Computed values

K3ReC4N4O2 (P-1), neutral N-on-C antisite (site 1 of 2), 28-atom cell | PBEsol | net spin moment of the cell: 1 μB
gamma-Si3N4 (Fd-3m), Rh substituting for Si (4-fold site), 16.7% Rh | TASK (remark: doubtful: the moment doesn't fit the electron count, so bands are partly filled on this k-mesh) | net spin moment of the cell: 0.758 μB | largest spin moment on one atom: 0.551 μB
cubic In2O3, substitutional Mn on the In site (site 1 of 2), 1 in 16 | r2SCAN | net spin moment of the cell: 4 μB | largest spin moment on one atom: 3.548 μB
BiLi6KO6 (No. 166), substitutional Si on the Bi site, 1 in 4 | AM05 | net spin moment of the cell: 1 μB | largest spin moment on one atom: 0.142 μB